DFT results

Task: estimate the BEEF-vdW result for a V_Si[0] center (next to 3 Hf and 6 Pd) in trigonal HfPdSi in P31m (pure-element reservoirs, 27-atom supercell) (remark: doubtful: it includes the strain energy of another functional's geometry).
Answer: formation enthalpy 1.40 eV

Task: estimate the HISS result for a Hf_Pd[0] center in tetragonal HfPd₂In in P4/mmm (32-site supercell).
Answer: electronic density of states near the Fermi level (within about 0.4 eV) 0.354 states/eV per atom

Q: What does LDA give for Hf substituting for Ta in K3Ta2BiO9 in P-3m1 (1 in 4) (remark: doubtful)?
A: The net magnetic moment of the simulation cell (spin only) is 0.021 Bohr magnetons and the largest on-site spin moment is 0.003 Bohr magnetons.

Q: What does r2SCAN give for tetragonal VO₂ in I4₁/amd?
A: The calculated band-gap energy is 0.00 eV.
Experiment gives VO2 (monoclinic M1, P21/c) a band gap of 0.7 eV (approximate, insulating phase below 68 C).

Q: What does r2SCAN+rVV10 give for an isolated sheet of orthorhombic PtS₂ in Pbca (3-layer stack)?
A: The CBM depth below vacuum is 3.95 eV.

Q: What does TM give for rhombohedral KBiTe₂(112̄0) surface in R3̄m (6.8 Å thin film)?
A: The ionisation energy is 4.24 eV.

Task: estimate the r2SCAN result for SmRh2Ge2 in I4/mmm.
Answer: calculated band-gap energy 0.00 eV

Task: estimate the HSE06 result for hexagonal VPdS₂(112̄0) surface in P6̄m2 (9.2 Å thin film) (remark: doubtful: it includes the strain energy of another functional's geometry).
Answer: surface formation energy 1.07 J m-2

Task: estimate the r2SCAN result for Ta3RhPt2 in P4/mmm.
Answer: K_0 262 GPa

Task: estimate the PBEsol result for orthorhombic Cd₄ZnS₄Se(1 0 0) surface in Imm2 (8.1 Å thin film).
Answer: ionisation energy 5.79 eV

Q: What does PBEsol give for a neutral Hg-on-Zn antisite in Hg3ZnS2Se2 in Cmm2 (32-atom cell, from the pure elements)?
A: The formation enthalpy is 1.06 eV.

Q: What does r2SCAN give for a V_Ru[0] center (next to 6 Co, 1 Nb, 2 Ru and 3 Ta) in monoclinic Ta₂NbRu₄Co₅ in Pm (24-site supercell)?
A: The electronic density of states near the Fermi level (within about 0.4 eV) is 1.044 states/eV per atom.

Q: What does r2SCAN give for a neutral C interstitial in TaMo7 in P4/mmm (32-atom cell, Ta-rich)?
A: The formation enthalpy is 1.17 eV.

Task: estimate the r2SCAN result for the (110) surface of Hf5VRu4 in P4/mmm (9.1 Å film) (remark: doubtful).
Answer: vacuum work function 4.35 eV

Task: estimate the MVS result for orthorhombic CsKSiF₂Br₂Cl₂ in F222.
Answer: calculated band-gap energy 5.03 eV

Q: What does PBEsol give for a (100)-cut slab of SrLa₄Pt₄ (thickness: approx. 10 Å, indexing: ordered cell, substitution: Sc for outermost La)?
A: The electronic density of states near the Fermi level (within about 0.2 eV) is 0.717 states/eV per atom.

Q: What does PBEsol give for hexagonal Ru₄Rh₃Ni(112̄0) surface in P6̄m2 (4.0 Å thin film)?
A: The electronic density of states near the Fermi level (within about 0.2 eV) is 1.907 states/eV per atom, the spin polarization P close to the Fermi level is -0.42 % and the largest on-site spin moment is 0.658 Bohr magnetons.

Q: What does vdW-DF-cx give for a Bi_Sn center (site 1 of 3) in trigonal Sn₅S₈Se₂ in P3̄m1 (on 1 of 15 sublattice sites) (remark: doubtful: it includes the strain energy of another functional's geometry)?
A: The substitution energy is 1.17 eV.

Task: estimate the LDA result for tetragonal Pb₅SSe₄(1 1 0) surface in I4/m (13.6 Å thin film) (remark: doubtful: it includes the strain energy of another functional's geometry).
Answer: surface formation energy 0.41 J m-2

Task: estimate the PET-OMAD-S (machine-learned potential) result for BaScAu in P4/nmm.
Answer: elastic tensor component C44 12.31 GPa, Voigt-Reuss-Hill Poisson ratio ν_VRH 0.353, isotropic aggregate V_P 2.810 km/s, polycrystalline transverse sound velocity 1.338 km/s and θ_D from the mean sound velocity 146.2 K

Q: What does PET-OMat-S (machine-learned potential) give for orthorhombic Ti₃Ru₃Ni₂Al₂ in Amm2?
A: The modulus of rigidity (Hill average) is 81.91 GPa, the Hill Young's modulus E_H is 214.1 GPa, the Voigt-Reuss-Hill Poisson ratio ν_VRH is 0.307, the isotropic aggregate V_P is 6.274 km/s, the polycrystalline transverse sound velocity is 3.311 km/s and the θ_D from the mean sound velocity is 460.1 K.

Task: estimate the PBEsol result for trigonal Mg₂MnPd₃(101̄0) surface in P3̄m1 (11.4 Å thin film) (remark: not the ground state).
Answer: mean nearest-neighbour distance 2.616 Å, slab thickness between the outermost nuclei 10.27 Å and shortest interatomic contact 2.493 Å

Q: What does HSE06 give for monoclinic Co₂PtNi₈(1 0 0) surface in C2/m (18.4 Å thin film)?
A: The calculated band-gap energy is 0.00 eV.

Task: estimate the HSE06 result for tetragonal Ta₈Sn(1 0 0) surface in I4/mmm (14.7 Å thin film).
Answer: calculated band-gap energy 0.00 eV